DFT results

Compound & Case & Method & Remark & Quadrupole coupling constant C_Q of ¹¹⁵In [MHz] \\
\hline
amorphous InGaZnO4 (cooled at 270 K/ps) & In atom (bonded to 4 O; 3.61 Å from the defect) at an O vacancy holding one H (charge +1; as H on metal; the missing O was bonded to 2 In and 2 Zn; nearest metals Zn at 2.0 Å, Zn at 2.0 Å, In at 2.1 Å, Zn at 3.2 Å and Ga at 3.3 Å) & LAK on r²SCAN geometries & such values missed their lab check, which had only other elements; a learned potential made the glass; includes a lasting rearrangement of the glass & 149 \\